{"formula": "polar o-HfO2 co-doped on the cation sublattice with Sc (6.25%) and V (6.25%)", "case": "stress-free, Hf28Sc2V2O64 SQS supercell, one configuration", "xc": "HSE06", "remark": "not checked against measurements", "average high-frequency dielectric constant ε∞": 4.53}
{"formula": "TaN", "sg": "P-62m", "case": "dissolved Pt, rich limits set by the pure elements or spontaneous vacancies, ignoring other compounds", "xc": "r²SCAN", "remark": "not checked against measurements; may not be converged with the cell's size; this route is in doubt", "equilibrium Ea for interstitial diffusion from the ground-state site, Ta-rich [eV]": 6.74, "equilibrium Ea for interstitial diffusion from the ground-state site, N-rich [eV]": 9.44}
{"formula": "interstitial O near the interface of amorphous SiO2 on amorphous InGaZnO4", "case": "4.7 Å into the amorphous InGaZnO4 from interface 1, bonded to 1 In + 1 O + 1 Zn at charge +2, bonded to 1 Ga + 1 In + 1 Zn at charge -2", "xc": "HSE06", "remark": "one site in one model; its depth differs with its charge; this method missed its lab check", "isotropic 17O hyperfine parameter at the most spin-polarized atom in charge state +1 [MHz]": -47.6}
{"formula": "amorphous gallium-zinc oxide (2:1 Ga:Zn)", "case": "metal atom (of those within 4 Å) whose 1s level changes most at an O vacancy (charge +2)", "xc": "r²SCAN", "remark": "such values missed their lab check; a learned potential made the glass; some sites include a lasting rearrangement of the glass", "mean absolute ⁶⁷Zn quadrupolar coupling constant C_Q over 12 sites where that atom is Zn [MHz]": 40.7, "12-site minimum of the magnitude of C_Q = eQV_zz/h for Zn-67 where the atom in question is Zn [MHz]": 20.4, "maximum absolute nuclear quadrupole coupling constant C_Q of zinc-67 among 12 sites where that atom is zinc [MHz]": 57.8, "standard deviation (1σ) of the magnitude of the ⁶⁷Zn quadrupolar coupling constant C_Q over 12 Zn sites [MHz]": 13.7, "average of abs(C_Q) for zinc-67 over the 7 sites where it is bound to 3 O [MHz]": 51.2, "average of abs(C_Q) for zinc-67 over the 4 sites where it is bound to 4 O [MHz]": 26.3}